DFT-r2SCAN predicts that wurtzite MgTe (P6₃mc, no. 186) has an energy relative to the zinc blende structure of -1.00 meV/atom.
SevenNet-0 (machine-learned potential) gives monoclinic Al1 C3 Ta1 Zr1 (C2/c, no. 15) a volume of 11.5 Å³ per atom.
r²SCAN+D3(BJ) gives monoclinic ordered MoSe₀.₅Te₁.₅ (Pm, no. 6) ((001) biaxial strain, ε = +2%) a longest distance from Mo to its first shell of neighbours of 2.935 Å and a strain normal to the (001) plane of -2.344 %.
DFT-PBE predicts that L21 MnPd₂Ge has a lowest optical phonon at the zone centre (negative if imaginary) of 98.23 cm⁻¹.